{"formula": "cubic Sc3Ga", "sg": "No. 221", "xc": "DFT-PBEsol", "elastic constant C44 [GPa]": 47.84, "directionally averaged bare plasma frequency [eV]": 3.584, "direction-averaged resistivity scaling figure of merit (ρ0λ) [10⁻¹⁶ Ω m²]": 10.42, "polycrystalline Poisson's ratio ν (Hill average)": 0.252, "speed of sound (longitudinal, polycrystalline) [km s⁻¹]": 5.406, "speed of sound (shear waves, polycrystal) [km s⁻¹]": 3.114}
{"formula": "rhombohedral Pb3GeO8", "sg": "No. 148", "xc": "PET-OMat-S (machine-learned potential)", "elastic constant C44 [GPa]": 48.44, "polycrystalline Poisson's ratio ν (Hill average)": 0.305, "speed of sound (longitudinal, polycrystalline) [km s⁻¹]": 4.914, "speed of sound (shear waves, polycrystal) [km s⁻¹]": 2.602, "Debye temperature from elastic constants [K]": 375.1}
{"formula": "rhombohedral NiZrO3", "sg": "No. 148", "xc": "PET-OMat-S (machine-learned potential)", "elastic constant C44 [GPa]": 94.08, "highest phonon frequency at q = 0 for the cell used in the calculation [cm^-1]": 639.0, "polycrystalline Poisson's ratio ν (Hill average)": 0.269, "speed of sound (longitudinal, polycrystalline) [km s⁻¹]": 6.895, "speed of sound (shear waves, polycrystal) [km s⁻¹]": 3.878, "Debye temperature from elastic constants [K]": 566.3}
{"formula": "cubic Sr2AlVO6", "sg": "No. 225", "xc": "DFT (LDA)", "elastic constant C44 [GPa]": 148.8, "polycrystalline Poisson's ratio ν (Hill average)": 0.229, "speed of sound (longitudinal, polycrystalline) [km s⁻¹]": 8.261, "speed of sound (shear waves, polycrystal) [km s⁻¹]": 4.901, "Debye temperature from elastic constants [K]": 735.6}
{"formula": "tetragonal YZnSbO", "sg": "No. 129", "xc": "MACE-MPA-0 (machine-learned potential)", "elastic constant C44 [GPa]": 14.16, "polycrystalline Poisson's ratio ν (Hill average)": 0.370, "speed of sound (longitudinal, polycrystalline) [km s⁻¹]": 4.224, "speed of sound (shear waves, polycrystal) [km s⁻¹]": 1.918, "Debye temperature from elastic constants [K]": 236.2}
{"formula": "LuZnPO", "sg": "R-3m", "xc": "PET-OMat-S (machine-learned potential)", "elastic constant C44 [GPa]": 57.50, "polycrystalline Poisson's ratio ν (Hill average)": 0.268, "speed of sound (longitudinal, polycrystalline) [km s⁻¹]": 4.941, "speed of sound (shear waves, polycrystal) [km s⁻¹]": 2.780, "Debye temperature from elastic constants [K]": 366.0}
{"formula": "CsRbCaCl4", "sg": "I4mm", "xc": "PET-OMat-S (machine-learned potential)", "elastic constant C44 [GPa]": 3.75, "polycrystalline Poisson's ratio ν (Hill average)": 0.319, "speed of sound (longitudinal, polycrystalline) [km s⁻¹]": 3.207, "speed of sound (shear waves, polycrystal) [km s⁻¹]": 1.652, "Debye temperature from elastic constants [K]": 167.1}
{"formula": "trigonal InGaAl4As6", "sg": "No. 156", "xc": "PET-MAD-S 1.6 (machine-learned potential)", "elastic constant C44 [GPa]": 29.82, "polycrystalline Poisson's ratio ν (Hill average)": 0.265, "estimated Vickers hardness (empirical correlation) [GPa]": 5.546, "speed of sound (longitudinal, polycrystalline) [km s⁻¹]": 5.159, "speed of sound (shear waves, polycrystal) [km s⁻¹]": 2.918, "Debye temperature from elastic constants [K]": 335.9}
{"formula": "tetragonal Rb2NaLiTe2", "sg": "No. 115", "xc": "SevenNet-l3i5 (machine-learned potential)", "elastic constant C44 [GPa]": 7.48, "polycrystalline Poisson's ratio ν (Hill average)": 0.286, "speed of sound (longitudinal, polycrystalline) [km s⁻¹]": 2.693, "speed of sound (shear waves, polycrystal) [km s⁻¹]": 1.473, "Debye temperature from elastic constants [K]": 148.1}
{"formula": "rhombohedral Rb2Cs2HgP2", "sg": "No. 166", "xc": "PET-MAD-S 1.6+D3(BJ) (machine-learned potential)", "elastic constant C44 [GPa]": 6.24, "polycrystalline Poisson's ratio ν (Hill average)": 0.282, "speed of sound (longitudinal, polycrystalline) [km s⁻¹]": 2.517, "speed of sound (shear waves, polycrystal) [km s⁻¹]": 1.386, "Debye temperature from elastic constants [K]": 133.1}
{"formula": "rhombohedral Mg2NiZn3", "sg": "No. 166", "xc": "PET-OMat-S (machine-learned potential)", "elastic constant C44 [GPa]": 52.73, "polycrystalline Poisson's ratio ν (Hill average)": 0.237, "speed of sound (longitudinal, polycrystalline) [km s⁻¹]": 5.179, "speed of sound (shear waves, polycrystal) [km s⁻¹]": 3.039, "Debye temperature from elastic constants [K]": 402.7}
{"formula": "cubic CoGaSn", "sg": "No. 216", "xc": "DFT (LDA)", "elastic constant C44 [GPa]": 48.41, "polycrystalline Poisson's ratio ν (Hill average)": 0.337, "speed of sound (longitudinal, polycrystalline) [km s⁻¹]": 4.850, "speed of sound (shear waves, polycrystal) [km s⁻¹]": 2.407, "Debye temperature from elastic constants [K]": 317.6}
{"formula": "tetragonal HfPtPd2", "sg": "No. 139", "xc": "MACE-MPA-0 (machine-learned potential)", "elastic constant C44 [GPa]": 93.01, "polycrystalline Poisson's ratio ν (Hill average)": 0.341, "speed of sound (longitudinal, polycrystalline) [km s⁻¹]": 4.259, "speed of sound (shear waves, polycrystal) [km s⁻¹]": 2.090, "Debye temperature from elastic constants [K]": 274.5}
{"formula": "cubic PdCuSc2", "sg": "No. 225", "xc": "DFT-r2SCAN", "elastic constant C44 [GPa]": 44.51, "polycrystalline Poisson's ratio ν (Hill average)": 0.336, "speed of sound (longitudinal, polycrystalline) [km s⁻¹]": 5.090, "speed of sound (shear waves, polycrystal) [km s⁻¹]": 2.532, "Debye temperature from elastic constants [K]": 325.5}
{"formula": "rhombohedral HfZrRh2P2", "sg": "No. 160", "xc": "PET-MAD-S 1.6+D3(BJ) (machine-learned potential)", "elastic constant C44 [GPa]": 49.87, "polycrystalline Poisson's ratio ν (Hill average)": 0.335, "speed of sound (longitudinal, polycrystalline) [km s⁻¹]": 5.060, "speed of sound (shear waves, polycrystal) [km s⁻¹]": 2.520, "Debye temperature from elastic constants [K]": 323.6}
{"formula": "HfIrRhSn", "sg": "I-4m2", "xc": "PET-OMAD-S (machine-learned potential)", "elastic constant C44 [GPa]": 87.74, "polycrystalline Poisson's ratio ν (Hill average)": 0.319, "speed of sound (longitudinal, polycrystalline) [km s⁻¹]": 4.562, "speed of sound (shear waves, polycrystal) [km s⁻¹]": 2.353, "Debye temperature from elastic constants [K]": 307.9}
{"formula": "tetragonal MgLaZnIn2", "sg": "No. 107", "xc": "SevenNet-0 (machine-learned potential)", "elastic constant C44 [GPa]": 15.58, "polycrystalline Poisson's ratio ν (Hill average)": 0.375, "speed of sound (longitudinal, polycrystalline) [km s⁻¹]": 3.368, "speed of sound (shear waves, polycrystal) [km s⁻¹]": 1.507, "Debye temperature from elastic constants [K]": 173.1}
{"formula": "rhombohedral Ni3Zn3Ga", "sg": "No. 166", "xc": "PET-OMat-S (machine-learned potential)", "elastic constant C44 [GPa]": 34.58, "polycrystalline Poisson's ratio ν (Hill average)": 0.365, "speed of sound (longitudinal, polycrystalline) [km s⁻¹]": 4.739, "speed of sound (shear waves, polycrystal) [km s⁻¹]": 2.182, "Debye temperature from elastic constants [K]": 307.9}
{"formula": "hexagonal RbZnAs", "sg": "No. 194", "xc": "PET-OMat-S (machine-learned potential)", "elastic constant C44 [GPa]": 12.15, "polycrystalline Poisson's ratio ν (Hill average)": 0.206, "speed of sound (longitudinal, polycrystalline) [km s⁻¹]": 3.632, "speed of sound (shear waves, polycrystal) [km s⁻¹]": 2.211, "Debye temperature from elastic constants [K]": 235.2}
{"formula": "tetragonal Mo5CuAl2", "sg": "No. 115", "xc": "EAM (force field)", "elastic constant C44 [GPa]": 62.57, "polycrystalline Poisson's ratio ν (Hill average)": 0.314, "speed of sound (longitudinal, polycrystalline) [km s⁻¹]": 6.160, "speed of sound (shear waves, polycrystal) [km s⁻¹]": 3.210, "Debye temperature from elastic constants [K]": 421.9}
{"formula": "tetragonal Ag2CaSiTe4", "sg": "No. 121", "xc": "MACE-MPA-0 (machine-learned potential)", "elastic constant C44 [GPa]": 12.90, "polycrystalline Poisson's ratio ν (Hill average)": 0.361, "speed of sound (longitudinal, polycrystalline) [km s⁻¹]": 3.064, "speed of sound (shear waves, polycrystal) [km s⁻¹]": 1.429, "Debye temperature from elastic constants [K]": 148.2}
{"formula": "tetragonal TaNi", "sg": "No. 129", "xc": "PET-OMat-S (machine-learned potential)", "elastic constant C44 [GPa]": 96.92, "polycrystalline Poisson's ratio ν (Hill average)": 0.347, "speed of sound (longitudinal, polycrystalline) [km s⁻¹]": 4.653, "speed of sound (shear waves, polycrystal) [km s⁻¹]": 2.252, "Debye temperature from elastic constants [K]": 308.7}
{"formula": "trigonal In2AlNP2", "sg": "No. 156", "xc": "DFT-HSE06", "elastic constant C44 [GPa]": 34.94, "polycrystalline Poisson's ratio ν (Hill average)": 0.298, "estimated Vickers hardness (empirical correlation) [GPa]": 6.367, "speed of sound (longitudinal, polycrystalline) [km s⁻¹]": 5.660, "speed of sound (shear waves, polycrystal) [km s⁻¹]": 3.038, "Debye temperature from elastic constants [K]": 371.2}
{"formula": "TiIrRhPb", "sg": "I-4m2", "xc": "PET-OMat-S (machine-learned potential)", "elastic constant C44 [GPa]": 54.43, "polycrystalline Poisson's ratio ν (Hill average)": 0.354, "speed of sound (longitudinal, polycrystalline) [km s⁻¹]": 4.261, "speed of sound (shear waves, polycrystal) [km s⁻¹]": 2.027, "Debye temperature from elastic constants [K]": 265.9}
{"formula": "Sr2IrH5", "sg": "I4mm", "xc": "MACE-MPA-0 (machine-learned potential)", "elastic constant C44 [GPa]": 22.20, "polycrystalline Poisson's ratio ν (Hill average)": 0.277, "speed of sound (longitudinal, polycrystalline) [km s⁻¹]": 3.868, "speed of sound (shear waves, polycrystal) [km s⁻¹]": 2.149, "Debye temperature from elastic constants [K]": 295.1}
{"formula": "rhombohedral Pb5STe4", "sg": "No. 166", "xc": "MACE-MPA-0 (machine-learned potential)", "elastic constant C44 [GPa]": 30.48, "polycrystalline Poisson's ratio ν (Hill average)": 0.275, "speed of sound (longitudinal, polycrystalline) [km s⁻¹]": 2.940, "speed of sound (shear waves, polycrystal) [km s⁻¹]": 1.637, "Debye temperature from elastic constants [K]": 168.0}
{"formula": "tetragonal V2MoAu", "sg": "No. 123", "xc": "PET-MAD-S 1.6 (machine-learned potential)", "elastic constant C44 [GPa]": 102.7, "polycrystalline Poisson's ratio ν (Hill average)": 0.316, "speed of sound (longitudinal, polycrystalline) [km s⁻¹]": 4.997, "speed of sound (shear waves, polycrystal) [km s⁻¹]": 2.593, "Debye temperature from elastic constants [K]": 351.6}
{"formula": "tetragonal MgHg4S5", "sg": "No. 119", "xc": "PET-MAD-S 1.6 (machine-learned potential)", "elastic constant C44 [GPa]": 20.76, "polycrystalline Poisson's ratio ν (Hill average)": 0.386, "speed of sound (longitudinal, polycrystalline) [km s⁻¹]": 3.363, "speed of sound (shear waves, polycrystal) [km s⁻¹]": 1.449, "Debye temperature from elastic constants [K]": 165.8}
{"formula": "cubic PdMgSn", "sg": "No. 216", "xc": "DFT-PBEsol", "elastic constant C44 [GPa]": 29.91, "polycrystalline Poisson's ratio ν (Hill average)": 0.346, "speed of sound (longitudinal, polycrystalline) [km s⁻¹]": 4.332, "speed of sound (shear waves, polycrystal) [km s⁻¹]": 2.103, "Debye temperature from elastic constants [K]": 256.7}
{"formula": "tetragonal Al3As2Sb", "sg": "No. 119", "xc": "PET-OMat-S (machine-learned potential)", "elastic constant C44 [GPa]": 43.85, "polycrystalline Poisson's ratio ν (Hill average)": 0.260, "estimated Vickers hardness (empirical correlation) [GPa]": 5.193, "speed of sound (longitudinal, polycrystalline) [km s⁻¹]": 5.280, "speed of sound (shear waves, polycrystal) [km s⁻¹]": 3.007, "Debye temperature from elastic constants [K]": 337.4}
{"formula": "L12 TiNi3", "sg": "No. 221", "xc": "optB88-vdW", "elastic constant C44 [GPa]": 106.3, "polycrystalline Poisson's ratio ν (Hill average)": 0.300, "speed of sound (longitudinal, polycrystalline) [km s⁻¹]": 6.276, "speed of sound (shear waves, polycrystal) [km s⁻¹]": 3.354, "Debye temperature from elastic constants [K]": 491.8}
{"formula": "tetragonal SrB2C2", "sg": "No. 127", "xc": "MACE-MPA-0 (machine-learned potential)", "elastic constant C44 [GPa]": 51.96, "polycrystalline Poisson's ratio ν (Hill average)": 0.255, "speed of sound (longitudinal, polycrystalline) [km s⁻¹]": 8.065, "speed of sound (shear waves, polycrystal) [km s⁻¹]": 4.625, "Debye temperature from elastic constants [K]": 675.1}